Calculated properties

oxidative addition reaction Mo(CH2CHCHCH2)2 + HCl → MoH(CH2CHCHCH2)2Cl in the gas phase by ωB97X-D3(BJ) => Hirshfeld charge on the Mo in the first reactant 0.45 e, Cl-H distance (reacting bond in the second reactant) 1.28 Å, Cl-H Mayer bond order (reacting bond in the second reactant) 0.99, Hirshfeld charge on the Cl in the second reactant -0.13 e